First-principles data

With DFT-r2SCAN, we obtain for PtSe2 (space group Pa-3) a near-Fermi-level density of states (DOS, window half-width ≈ 0.4 eV) of 0.608 states/eV per atom.

Calculations on TaNb3Ni4 (space group I4mm) with DFT-r2SCAN yield a near-Fermi-level density of states (DOS, window half-width ≈ 0.4 eV) of 0.616 states/eV per atom.

With DFT-PBEsol, we obtain for Co4NiAg (space group Amm2) a near-Fermi-level density of states (DOS, window half-width ≈ 0.4 eV) of 1.050 states/eV per atom, a spin polarization near E_F of -69.04 % and a maximum atom-resolved spin moment of 1.691 μB.

Calculations on ZrGe (space group Pnma) with DFT-PBEsol yield a near-Fermi-level density of states (DOS, window half-width ≈ 0.4 eV) of 0.313 states/eV per atom.